Calculated properties

iridium indium germanide (IrInGe) (No. 129) was studied in DFT-r2SCAN, where its reflectance at 450 nm equals 46 %, its reflectance at 550 nm equals 45 %, its reflectance at 633 nm equals 55 % and its reflectance at 650 nm equals 60 %.

Within DFT-r2SCAN, MgAgAs-type YbPdSb is found to have a 5d orbital population per Yb atom (occupied states) of 1.9, a 4f orbital population per Yb atom (occupied states) of 13.5, a centre of gravity of the occupied Yb 4f states with respect to the Fermi energy of -0.93 eV, a 4d orbital population per Pd atom (occupied states) of 9.3, a centre of gravity of the occupied Pd 4d states with respect to the Fermi energy of -2.97 eV and a 5s orbital population per Sb atom (occupied states) of 1.4.

Hf2Co3Pt3 intermetallic (No. 47) was studied in DFT-r2SCAN, where its heat of formation equals -0.7 eV per atom.

Within r²SCAN+rVV10, Rb2Li2NpSe4 (C2/m) is found to have an absolute value of eQV_zz/h at the lithium nucleus of 0.037 MHz and a highest-frequency Li NQR line of 0.019 MHz.

Within DFT-r2SCAN, thallium uranium oxide (Tl6UO12) (No. 148) is found to have an energy above the ground-state hull of 5 meV per atom, an atomisation energy per atom of 4.03 eV per atom, a density ρ of 10.18 g cm⁻³ and a ΔEf with SOC of -1.277 eV per atom.

V4MnRu3 intermetallic (No. 123) was studied in DFT-r2SCAN, where its L* equals 80, its colour parameter a* equals 1, its b* equals -1 and its C* value in CIELAB color space equals 2.

chromium nickel boride (Cr3NiB2) (No. 42) was studied in DFT-r2SCAN, where its NN B–B separation equals 2.11 Å, its Ni–B nearest-neighbor distance equals 2.17 Å and its Cr–B nearest-neighbor distance equals 2.18 Å.

Within DFT-r2SCAN, Na3CuTi3S8 (R-3m) is found to have a magnetic moment at the Cu site of 0.33 μ_B and a magnetic moment at the Ti site of -0.24 μ_B.

Within r²SCAN+U, actinium nickel osmium oxide (AcNiOsO6) (No. 149) is found to have a zz component of the O electric-field-gradient tensor in its principal axis system of 4.17 ×10²¹ V/m², an EFG asymmetry parameter η at the O site of 0.72, an absolute value of eQV_zz/h at the oxygen nucleus of 2.58 MHz and a highest-frequency O NQR line of 0.716 MHz.

Within DFT-HSE06, K3Pu2SbTe6 (No. 12) is found to have a calculated minimum direct energy gap of 1.97 eV.

Within r²SCAN+rVV10, Fe4Te3S (No. 99) is found to have a volume per atom of 23 Å³ per atom.

C10H11Br3N4NiO (No. 2) was studied in r²SCAN+rVV10 shifted to the HSE06 gap, where its optical absorption edge at 1 μm⁻¹ (direct transitions only) equals 4.07 eV, its calculated excess of the optical onset over the energy gap equals 0.38 eV, its optical absorption edge at 10 μm⁻¹ (direct transitions only) equals 4.34 eV, its direct absorption coefficient at 589 nm equals 0.00 per μm and its photovoltaic efficiency limit of a 0.5 μm film from direct optical transitions equals 0.1 %.

nickel iron selenide (NiFe2Se4) (No. 12) was studied in DFT-r2SCAN, where its mean Bader atomic volume of nickel equals 10.8 Å^3, its mean Bader atomic volume of iron equals 11.2 Å^3 and its mean Bader atomic volume of selenium equals 25.9 Å^3.

NiHfTe (Cmcm) was studied in r²SCAN+rVV10, where its 3d orbital population per Ni atom (occupied states) equals 8.8, its centre of gravity of the occupied Ni 3d states with respect to the Fermi energy equals -2.40 eV, its 5d orbital population per Hf atom (occupied states) equals 3.1, its centre of gravity of the occupied Hf 5d states with respect to the Fermi energy equals -2.84 eV, its 5s orbital population per Te atom (occupied states) equals 1.8 and its centre of gravity of the occupied Te 5s states with respect to the Fermi energy equals -11.67 eV.

Within DFT-r2SCAN, Sr2GeO4 (No. 62) is found to have an energy separation ΔE to the next valence band of 0.00 eV.

Within r²SCAN+rVV10, the 121Sb Mössbauer parameters of NH4SbO2 (No. 14) is found to have a δ(Sb) relative to InSb of -1.69 mm/s, a Mössbauer quadrupole coupling of antimony of 17.84 mm/s, a zz component of the Sb electric-field-gradient tensor in its principal axis system of -40.7 ×10²¹ V/m² and an EFG asymmetry parameter η at the Sb site of 0.46.